{"formula": "trigonal Mg3RuZn8", "sg": "P3m1, No. 156", "case": "Cu_Mg (next to 1 Mg, 3 Ru and 12 Zn), substitution level 1/9", "xc": "PBEsol", "near-Fermi-level density of states (DOS, window half-width ≈ 0.4 eV) [states/eV per atom]": 0.249}
{"formula": "tetragonal Al5CaRh", "sg": "P4/mmm, No. 123", "xc": "r2SCAN+SOC", "near-Fermi-level density of states (DOS, window half-width ≈ 0.4 eV) [states/eV per atom]": 0.331}
{"formula": "hexagonal Ir3Ti4", "sg": "P63/m, No. 176", "case": "Ir_Ti^{0} (next to 5 Ir and 7 Ti), supercell of 28 atoms", "xc": "r2SCAN", "average outward displacement of the defect's nearest neighbors [Å]": -0.037, "maximum host-atom displacement Δr_max [Å]": 0.268}
{"formula": "rhombohedral Au2CaMg", "sg": "R-3m, No. 166", "case": "(11-20) facet, 4.7 Å thick", "xc": "LDA", "electron work function [eV]": 3.3}
{"formula": "rhombohedral BeHg3S3Te", "sg": "R3m, No. 160", "xc": "PBEsol", "harmonic average of the effective mass of holes over crystal directions [m0]": 0.851, "shear modulus (VRH average) [GPa]": 20.14, "Young's modulus (Voigt–Reuss–Hill average) [GPa]": 54.03, "Γ-point frequency of the computational cell's topmost phonon branch [1/cm]": 505.1, "formation energy referenced to the P-43m phases of BeHg3Te4 and BeHg3S4 [meV atom⁻¹]": 21.07, "Poisson's ratio (Voigt–Reuss–Hill average)": 0.341}
{"formula": "hexagonal Co2Ge3Mn3", "sg": "P63/mcm, No. 193", "xc": "PBEsol", "V/N [A^3/atom]": 12}
{"formula": "orthorhombic MoS8SnW2", "sg": "Pmm2, No. 25", "case": "In_W (site 1 of 2), substitution level 1/4", "xc": "r2SCAN+D3(BJ)", "substitutional energy [eV]": 3.7}
{"formula": "rhombohedral Al2AsSb", "sg": "R-3m, No. 166", "xc": "optB88-vdW", "remark": "doubtful: it includes the strain energy of another functional's geometry", "formation energy [eV/atom]": -0.1}
{"formula": "orthorhombic AsCdGeP", "sg": "I212121, No. 24", "xc": "PBEsol", "V/N [A^3/atom]": 24}
{"formula": "rhombohedral CGe6", "sg": "R3m, No. 160", "case": "V_Ge^{0} (site 4 of 12), supercell of 42 atoms", "xc": "HSE06", "near-Fermi-level density of states (DOS, window half-width ≈ 0.4 eV) [states/eV per atom]": 0.166}
{"formula": "trigonal In4SSe3", "sg": "P3m1, No. 156", "case": "H_i^{0}, supercell size: 32 atoms, reference: pure elements", "xc": "r2SCAN+D3(BJ)", "remark": "doubtful: it includes the strain energy of another functional's geometry", "defect formation enthalpy ΔHf [eV]": 1.7}
{"formula": "monoclinic NTiZr", "sg": "C2/m, No. 12", "case": "(0 0 1) facet, 19.7 Å thick", "xc": "r2SCAN+SOC", "remark": "doubtful: it includes the strain energy of another functional's geometry", "surface energy σ [J/m²]": 1.8}